Calculated properties

Ta6CrRu (space group I4/mmm) | MACE-MPA-0 (machine-learned potential) (remark: without LO-TO splitting) | ω_max(Γ): 223 cm^-1
monoclinic PtNiLa2O6 (space group P21/c) | DFT (PBEsol) (remark: without LO-TO splitting) | ω_max(Γ): 566 cm^-1
monoclinic MoTaSe4 (space group Pm) | rVV10 (remark: without LO-TO splitting) | ω_max(Γ): 284 cm^-1
Ti2RuNiSb2 (space group I-42d) | DFT (PBEsol) (remark: without LO-TO splitting) | ω_max(Γ): 287 cm^-1
Rb2NiH4 (space group I4/mmm) | PET-OMat-S (machine-learned potential) (remark: without LO-TO splitting) | ω_max(Γ): 1774 cm^-1
Ca2MnN3 (space group P-1) | r2SCAN meta-GGA (remark: doubtful; without LO-TO splitting) | ω_max(Γ): 877 cm^-1
Ti2AgAl3 (space group Cmmm) | DFT (PBEsol) (remark: without LO-TO splitting) | ω_max(Γ): 340 cm^-1
rhombohedral Sb2SSe2 (space group R-3m) | DFT-LDA (remark: without LO-TO splitting) | ω_max(Γ): 226 cm^-1
ZrInAl2 (space group I-4m2) | PET-MAD-S 1.6 (machine-learned potential) (remark: without LO-TO splitting) | ω_max(Γ): 304 cm^-1
Ba2PtSi (space group R3m) | DFT (PBEsol) (remark: without LO-TO splitting) | ω_max(Γ): 277 cm^-1
orthorhombic ZnHgS2 (space group Pmc21) | Stillinger-Weber (force field) (remark: without LO-TO splitting) | ω_max(Γ): 444 cm^-1
hexagonal Pd2Ca6Ge (space group P-62m) | MACE-MPA-0 (machine-learned potential) (remark: without LO-TO splitting) | ω_max(Γ): 209 cm^-1